Simulation summary

* (010) AlGa4P5 surface (space group Imm2, No. 44), slab thickness = 9.7 Å: HSE06@PBE EA 4.24 eV
* (010) orthorhombic TaLaO4 surface, slab thickness = 22.0 Å: PBE EA 2.82 eV